DFT results

| formula | symmetry | case | functional | remark | result |
|---|---|---|---|---|---|
| strontium hafnium vanadium oxide SrHfV2O8 | C2/m, monoclinic | uniaxial strain ε = -1.5% along [001] | DFT (r2SCAN) | - | energy relative to the unstrained structure 0.962 meV per atom; uniaxial stress (tension positive) -1.322 GPa |
| triclinic WCuO4 | - | - | PBEsol+SOC | not the ground state | net spin moment 0.16 μB/atom |
| iron gallium sulfide FeGa2S4 | P-42m, tetragonal | in the unit cell of FeGa2Se4 | DFT (r2SCAN) | - | lowest optical-branch frequency at the BZ center (negative for an imaginary mode) 107.2 cm-1 |
| GaCdAsS | R3m, rhombohedral | under biaxial strain of -2% in the (0001) plane | hybrid DFT (HSE06) | - | calculated min. direct gap 1.469 eV |
| scandium copper silicide Sc3Cu4Si2 | P-62m, hexagonal | in the unit cell of Sc3Zn4Si2 | DFT (r2SCAN) | - | electrical resistivity at 300 K 27.4 μΩ-cm |
| intermetallic Sc2ZrPd2Pt | Immm, orthorhombic | - | BEEF-vdW | - | average DOS within approximately ±0.4 eV of the Fermi level 0.643 states/eV per atom |
| intermetallic RuAl3 | P4/nmm, tetragonal | - | r²SCAN-L | - | average DOS within approximately ±0.2 eV of the Fermi level 0.515 states/eV per atom |
| intermetallic TiIn3 | I4/mmm, tetragonal | - | HISS | - | volume per atom 20.7 Å3/atom |